Calculated properties

Calculations on Mg substituting for Nb in LiNbO2 [P63/mmc] (1 in 8) with DD-PBE0 (remark: doubtful: a hybrid seldom loses a moment, so this one has probably kept a false state from its start) yield a computed gap between filled and empty levels of 0.000 eV, a net spin moment of the cell of 0.110 μB and a largest spin moment on one atom of 0.015 μB.
With DFT (LDA), we obtain for a zinc-for-gallium substitution (ZnGa) in RhPtGa4 [P4/mmm, #123] (substituted fraction x = 1/16) a density of states within about 0.4 eV of the Fermi level of 0.438 states/eV per atom.
With DFT (r2SCAN), we obtain for a hafnium-for-cobalt substitution (HfCo) in Co2ZrSi2 [I4/mmm, #139] (substituted fraction x = 1/10) a substitution energy of 2.14 eV.
With vdW-DF3-opt2, we obtain for Sc4InSnC2 [P-6m2] a density of states within about 0.2 eV of the Fermi level of 0.451 states/eV per atom.
Calculations on Co3PtCu5 [Fmm2, #42] with PBEsol+DMFT yield a computed band gap of 0.00 eV.
Calculations on YRh2B2C [Fmmm, #69] with DFT (r2SCAN) yield an elastic Debye temperature of 400.5 K.
Calculations on an atomically thin sheet of Sc2S2BrI with hybrid DFT (HSE06) yield a computed widest gap near the Fermi level of 2.875 eV and a computed gap between filled and empty levels of 2.875 eV.
Calculations on an atomically thin sheet of Hf4TiSSe9 with PBEsol+SOC yield an ionization potential of 5.47 eV.
With rVV10, we obtain for a sheet of Bi2Sb2S3Te3 [P2/m] (1 layer) a cleavage energy of 0.39 J/m².
With DFT-PBEsol, we obtain for a barium-for-strontium substitution (BaSr) in Sr2IrPt3Ge4 [C222, #21] (substituted fraction x = 1/6) a substitution energy of 0.31 eV.
Calculations on CaPt2Au4 [I4/mmm, #139] with DFT (LDA) (remark: doubtful: it includes the strain energy of another functional's geometry) yield an energy of formation of -0.36 eV per atom.
Calculations on a copper-for-calcium substitution (CuCa) in calcium tellurate (CaTeO4) [Pbcn, #60] (substituted fraction x = 1/8) with hybrid DFT (HSE06) (remark: doubtful) yield a computed widest gap near the Fermi level of 3.352 eV.